Computed values

- gallium aluminum nitride (Ga2AlN3) (No. 156), (11-20) surface plane, 9.5 Å thin film: SevenNet-l3i5+D3(BJ) (machine-learned potential) surface formation energy 2.28 J m-2
- sapphire (Al2O3), (0001) surface plane, 8.7 Å thin film: MACE-MPA-0 (machine-learned potential) surface formation energy 1.56 J m-2 [lab value: Al2O3 (R-3c): mean surface energy = 1 J/m² (from equilibrium with liquid nickel, sessile drop)]
- wolframite-type ScTaO4 (001), 5.2 Å thin film: DFT-PBE surface formation energy 1.13 J m-2
- β-cristobalite SiO2 (110) (No. 122), 7.1 Å thin film: DFT (r2SCAN) surface formation energy 2.19 J m-2 [lab value: SiO2 (amorphous): mean surface energy = 0.26 J/m² (296 K, total surface energy (enthalpy), heat of solution)]